Calculations on ordered Hf0.5Zr0.5N (P-6m2, hexagonal) with SevenNet-0 (machine-learned potential) yield a lowest optical phonon at the zone centre (negative if imaginary) of 134.6 cm⁻¹.